crystal; symmetry; system; method; remark; specific surface energy [J m⁻²]
BaYFe2O5 (201) surface; Pmma, #51; -; r²SCAN; -; 0.9
SrPt5Si2; Immm; (110) surface; r²SCAN; -; 1.2
Ca4TiN4 (10-1) surface; P-1, #2; -; r²SCAN; -; 1.1
Ti6ZnSb (210) surface; Pm-3, #200; -; PBEsol; -; 1.9
BaSnGe3O9 (10-12) surface; P-6c2, #188; -; r²SCAN; may be polar; 1.2
Mg2Cd2TeSe3; C2; (30-1) surface; r2SCAN+rVV10; -; 0.5
K2V3O8; P4bm; (001) surface; r²SCAN; may be polar; 0.4
Pd3Sb (021) surface; Pmmn, #59; -; r²SCAN; -; 1.1
Y2RuO6; P21/c; (001) surface; r2SCAN+rVV10; -; 1.0
Fe8Ga (12-32) surface; R-3, #148; -; r²SCAN; -; 2.4
Na6ScNb3Si6O24 (01-2) surface; P1, #1; -; r²SCAN; may be polar; 1.1
DyPdSn (201) surface; Pnma, #62; -; r²SCAN; -; 1.2